Computed values

LiHg₃ in P6₃/mmc, r2SCAN structure by PBEsol → Fermi velocity averaged over the Fermi surface 11.2 ×10⁵ m/s
gas-phase dissociation SeH(OEt)⁻ → Se(OEt)⁻ + H by ωB97M-V//ωB97X-D3(BJ) (remark: not checked against measurements) → reaction energy for dissociation at 0 K 1.68 eV
Al₂O₃ (amorphous, bare surface), Si atom (in Cl2Si; bonded to 2 Cl, and to 2 O of the surface) of reacted SiCl4 (split into Cl2Si (on O) and 2 × Cl (on Al)), coverage 0.90 per nm² by r²SCAN+rVV10 (remark: one small patch, and a learned potential made the glass; other products may be lower) → d_min(Si–Cl) 2.00 Å, distance from Si to its farthest bonded Cl neighbor 2.01 Å, length of the shortest bond from silicon to surface oxygen 1.64 Å, largest Si(adsorbate)–O(surface) bond distance 1.65 Å, vertical position with respect to the top non-H surface atom prior to adsorption 1.1 Å
gaseous WO, name: tungsten monoxide by CCSD(T)//ωB97X-D3(BJ) (remark: not checked against measurements; a ground state's spin is unsure) → vertical ionization potential 7.95 eV, IP_ad 7.96 eV
H-terminated Si(111), reaction GaCl3(g) + H* → GaCl2* + HCl(g) (exchange with a surface group; the two bonds swap partners) at a surface Si atom, 1.15 nm² cell by transition-state theory on HSE06-D3(BJ)//r²SCAN+rVV10 (remark: not checked against measurements) → log10 of the rate coefficient in s⁻¹ for crossing the barrier out of the adsorbed state at 800 °C 6.9, log10 of the rate coefficient in s⁻¹ for crossing the barrier out of the adsorbed state at 1000 °C 7.9
InGaZnO₄ in a low-density amorphous state at 4.75 g/cm³, Zn atom (bonded to 4 O at 1.92 to 2.04 Å), defect-free, quenched sample 1 by LAK on r²SCAN geometries (remark: such values missed their lab check; a learned potential made the glass) → zinc-67 quadrupolar coupling C_Q 23.4 MHz
the gas-phase reaction [InCl2I]2 → 2 InCl2I by ωB97M(2)//PBE0-D3(BJ) → dissociation enthalpy ΔH at 298 K 125.8 kJ/mol
gaseous CH3CHCHCH2 by ωB97M-V//ωB97X-D3(BJ) (remark: not checked against measurements) → adiabatic EA 0.44 eV